Calculated properties

[HSE06] gallium(III) nitride (GaN), N_Ga, -1 charge state, S = 1/2, symmetry close to Cs: net spin on all the Ga atoms = 0.08 electrons, net spin on all the N atoms = 0.92 electrons
[HSE06] InGaZnO4 (P2/m), Zn on Ga's site, Ga and Zn ordered in rows, charge 0, spin 1/2, about Cs symmetry: net spin on all the Ga atoms = -0.01 electrons, net spin on all the In atoms = 0.00 electrons, net spin on all the O atoms = 1.00 electrons, net spin on all the Zn atoms = 0.01 electrons